Mg3Ag (P63/mmc): theory against experiment

Lattice constant a. Calculations give 6.081 Å with PBEsol and 6.156 Å with PBE. Measurements give 4.88 Å.

Lattice constant c. Calculations give 4.919 Å with PBE and 4.827 Å with PBEsol. In the lab it is 7.79 Å.